Calculated properties

trigonal ordered BaHf$_{0.5}$Zr$_{0.5}$Te$_3$ in P$\bar{3}$m1, No. 164 was studied in r2SCAN+rVV10, where its density of states N(E) averaged over approximately E$_F$ ± 0.2 eV equals 0.303 states/eV per atom.
Within PW91, orthorhombic Co1 Cu5 Mn1 Pd1 in Pmm2, No. 25 is found to have a density of states N(E) averaged over approximately E$_F$ ± 0.2 eV of 0.622 states/eV per atom, a spin polarization P close to the Fermi level of -48.43 % and a highest spin moment of any atom of 3.596 μ_B.
ZrPt2NiSi4 in Pm (+1.2% uniaxial strain along [001]) was studied in r2SCAN meta-GGA, where its density of states N(E) averaged over approximately E$_F$ ± 0.2 eV equals 0.496 states/eV per atom.
Within GFN1-xTB (tight binding), GeSi6C in Pm (+0.8% uniaxial strain along [010]) is found to have a density of states N(E) averaged over approximately E$_F$ ± 0.2 eV of 0.063 states/eV per atom, a strain energy per atom of 0.387 meV/atom and a tension-positive uniaxial stress of 1.002 GPa.
cubic Pd1 Pt1 Si1 in F$\bar{4}$3m, No. 216 was studied in BLYP, where its density of states N(E) averaged over approximately E$_F$ ± 0.2 eV equals 0.491 states/eV per atom and its average electron speed at the Fermi level equals 6.463 10⁵ m/s.
orthorhombic B2 N3 Sb1 in Fmm2, No. 42 (with the lattice vectors of AlB$_2$N$_3$) was studied in rev-vdW-DF2, where its density of states N(E) averaged over approximately E$_F$ ± 0.2 eV equals 0.099 states/eV per atom.
rhombohedral C1 N4 Ti5 in R$\bar{3}$m, No. 166 was studied in r2SCAN meta-GGA, where its density of states N(E) averaged over approximately E$_F$ ± 0.2 eV equals 0.386 states/eV per atom.
NiSi2 in Fm-3m was studied in DFT (PBEsol), where its density of states N(E) averaged over approximately E$_F$ ± 0.2 eV equals 0.298 states/eV per atom and its average electron speed at the Fermi level equals 6.650 10⁵ m/s.
tetragonal Al1 N2 Ti1 in P$\bar{4}$m2, No. 115 (with the lattice vectors of GaAlN$_2$) was studied in DFT (PBEsol), where its density of states N(E) averaged over approximately E$_F$ ± 0.2 eV equals 0.536 states/eV per atom and its average electron speed at the Fermi level equals 3.214 10⁵ m/s.
cubic Ac2 Sn1 Zn1 in Fm$\bar{3}$m, No. 225 (+1% biaxial strain in (001), no Poisson relaxation) was studied in DFT (PBEsol), where its density of states N(E) averaged over approximately E$_F$ ± 0.2 eV equals 0.900 states/eV per atom, its average electron speed at the Fermi level equals 3.706 10⁵ m/s, its strain energy per atom equals 2.065 meV/atom and its ⟨σ$_∥$⟩ (tension positive) equals 0.996 GPa.
orthorhombic Cd3 In1 in Immm, No. 71 (-1.6% strain applied along the [100] axis) was studied in r2SCAN meta-GGA, where its density of states N(E) averaged over approximately E$_F$ ± 0.2 eV equals 0.297 states/eV per atom and its average electron speed at the Fermi level equals 12.98 10⁵ m/s.
Within rev-vdW-DF2, CoGeH3 in Cmcm (at 4 GPa) is found to have a density of states N(E) averaged over approximately E$_F$ ± 0.2 eV of 0.375 states/eV per atom.
Within DFT-LDA, rhombohedral C1 Ge1 Si1 Sn1 in R3m, No. 160 is found to have a density of states N(E) averaged over approximately E$_F$ ± 0.2 eV of 0.366 states/eV per atom and an average electron speed at the Fermi level of 8.826 10⁵ m/s.
Within AM05, trigonal Ga2 N1 Sb1 in P3m1, No. 156 is found to have a density of states N(E) averaged over approximately E$_F$ ± 0.2 eV of 0.343 states/eV per atom and an average electron speed at the Fermi level of 5.503 10⁵ m/s.
SrAl2GeO6 in P4/mmm (at 2 GPa) was studied in DFT (PBE), where its density of states N(E) averaged over approximately E$_F$ ± 0.2 eV equals 0.683 states/eV per atom.
Within r2SCAN meta-GGA, orthorhombic C5 Ta3 W2 in Immm, No. 71 (-0.5% biaxial strain parallel to (001)) is found to have a density of states N(E) averaged over approximately E$_F$ ± 0.2 eV of 0.369 states/eV per atom.
cubic Al1 Rh1 in Pm$\bar{3}$m, No. 221 (with the lattice vectors of CoAl) was studied in DFT (PBEsol), where its density of states N(E) averaged over approximately E$_F$ ± 0.2 eV equals 0.185 states/eV per atom, its average electron speed at the Fermi level equals 6.415 10⁵ m/s, its Hill shear modulus equals 173.4 GPa, its VRH-averaged elastic modulus E equals 455.6 GPa, its C$_{11}$ equals 589.9 GPa and its C$_{12}$ equals 315.3 GPa.
hexagonal Cu3 Si1 in P$\bar{6}$m2, No. 187 was studied in DFT (PBEsol), where its density of states N(E) averaged over approximately E$_F$ ± 0.2 eV equals 0.324 states/eV per atom.
Within DFT (PBEsol), cubic Li3 Te3 Tl1 in Pm$\bar{3}$m, No. 221 (+0.5% biaxial strain parallel to (111)) is found to have a density of states N(E) averaged over approximately E$_F$ ± 0.2 eV of 0.444 states/eV per atom.
Within PBEsol+D3(BJ), In2CuP in Cmcm (on the lattice of Na2CuP) (remark: doubtful) is found to have a density of states N(E) averaged over approximately E$_F$ ± 0.2 eV of 0.393 states/eV per atom.
Within DFT (PBE), monoclinic Br3 K4 Sb3 in Cm, No. 8 is found to have a density of states N(E) averaged over approximately E$_F$ ± 0.2 eV of 0.418 states/eV per atom.
MnP-type FeP in Pnma (+4.5% biaxial strain in the (001) plane) was studied in DFT (PBE) (remark: doubtful), where its density of states N(E) averaged over approximately E$_F$ ± 0.2 eV equals 0.296 states/eV per atom.
orthorhombic Ge1 Pd1 Pt1 Si1 in Pmc2$_1$, No. 26 (ε = +1.6% along [001], all other strain components zero) was studied in DFT (PBEsol), where its density of states N(E) averaged over approximately E$_F$ ± 0.2 eV equals 0.245 states/eV per atom, its strain energy per atom equals 2.949 meV/atom and its tension-positive uniaxial stress equals 3.909 GPa.
Within WC, CaSn2ZnSe4 in P4mm (at 2 GPa) is found to have a density of states N(E) averaged over approximately E$_F$ ± 0.2 eV of 0.212 states/eV per atom.
La2PdNiGa4 in Amm2 was studied in DFT-LDA, where its density of states N(E) averaged over approximately E$_F$ ± 0.2 eV equals 0.674 states/eV per atom.
trigonal ordered W$_{0.75}$Mo$_{0.25}$N in P3m1, No. 156 was studied in rSCAN, where its density of states N(E) averaged over approximately E$_F$ ± 0.2 eV equals 0.632 states/eV per atom.
Within r2SCAN meta-GGA, monoclinic Co1 Ge2 Ni2 Pt1 Si2 in Pm, No. 6 (-1.5% biaxial strain parallel to (010)) is found to have a density of states N(E) averaged over approximately E$_F$ ± 0.2 eV of 0.280 states/eV per atom.
orthorhombic Nb1 Si4 Ti1 in F222, No. 22 was studied in r2SCAN meta-GGA, where its density of states N(E) averaged over approximately E$_F$ ± 0.2 eV equals 0.241 states/eV per atom.
Within DFT (PBEsol), rock-salt AlSb is found to have a density of states N(E) averaged over approximately E$_F$ ± 0.2 eV of 0.567 states/eV per atom and an average electron speed at the Fermi level of 8.938 10⁵ m/s.
Within DFT (PBEsol), rhombohedral C1 N3 Ti2 Zr2 in R3m, No. 160 is found to have a density of states N(E) averaged over approximately E$_F$ ± 0.2 eV of 0.341 states/eV per atom.
trigonal Ta1 Te4 Zr1 in P$\bar{3}$m1, No. 164 (+0.75% strain applied along the [11$\bar{2}$0] axis) was studied in DFT (PBE), where its density of states N(E) averaged over approximately E$_F$ ± 0.2 eV equals 0.553 states/eV per atom.
FeCoNi2B2 in Fmm2 was studied in DFT (PBE), where its density of states N(E) averaged over approximately E$_F$ ± 0.2 eV equals 0.866 states/eV per atom, its spin polarization P close to the Fermi level equals -38.82 % and its highest spin moment of any atom equals 2.138 μ_B.